At the harmonic transition-state theory on optB88-vdW//rev-vdW-DF2 level, the reaction MoHCp(CO)3* → MoH(CO)3* + (Cp)* on Mo(110) (remark: the same calculation in rev-vdW-DF2 missed its lab check on barriers; it probably has a faster way to split; only an estimate, as no saddle converged; further bonds break past the saddle) shows a log10 of the rate constant of the forward reaction in s⁻¹ at 200 °C of -12.1, a log10 of the rate constant of the forward reaction in s⁻¹ at 300 °C of -7.8, a log10 of the rate constant of the forward reaction in s⁻¹ at 400 °C of -4.7, a common logarithm of the rate constant of the back reaction in s⁻¹ per site, at 300 °C and unit coverages of -10.1 and a log10 of the reactive sticking coefficient at 300 °C of 0.0.

At the harmonic transition-state theory on RPBE//rev-vdW-DF2 level, the reaction CNC(CH3)NC* + O* → CNC(CH2)NC* + OH* on Ru(0001) shows a log₁₀(k1/s⁻¹), forward step, per site with θ = 1 for each adsorbed reactant, T = 200 °C of -6.6, a log₁₀(k1/s⁻¹), forward step, per site with θ = 1 for each adsorbed reactant, T = 300 °C of -3.4, a log₁₀(k1/s⁻¹), forward step, per site with θ = 1 for each adsorbed reactant, T = 400 °C of -1.2 and a common logarithm of the rate constant of the back reaction in s⁻¹ per site, at 300 °C and unit coverages of 9.6.

At the harmonic transition-state theory on RPBE//rev-vdW-DF2 level, the Cl-transfer step from adsorbed Al(CH3)3Cl to the Rh(211) surface, Al(CH3)3Cl* → Al(CH3)3* + Cl* (remark: a pose with a barely broken bond is lower; the saddle is mainly another motion than the bond's breaking; further bonds break past the saddle) shows a log10 of the rate constant of the forward reaction in s⁻¹ at 200 °C of 12.4, a log10 of the rate constant of the forward reaction in s⁻¹ at 300 °C of 12.5 and a log10 of the rate constant of the forward reaction in s⁻¹ at 400 °C of 12.5.

At the harmonic transition-state theory on r²SCAN+rVV10//rev-vdW-DF2 level, H transfer from adsorbed SiH2I to the Si/Ti-terminated C54-TiSi2(131) surface (unit cell with a < b < c) to give SiHI* and H* (remark: the same calculation in rev-vdW-DF2 missed its lab check on barriers; the barrier may be too low, as DFT didn't follow the whole path) shows a log10 of the rate constant of the forward reaction in s⁻¹ at 200 °C of 8.6, a log10 of the rate constant of the forward reaction in s⁻¹ at 300 °C of 9.4, a log10 of the rate constant of the forward reaction in s⁻¹ at 400 °C of 9.9 and a common logarithm of the rate constant of the back reaction in s⁻¹ per site, at 300 °C and unit coverages of 6.3.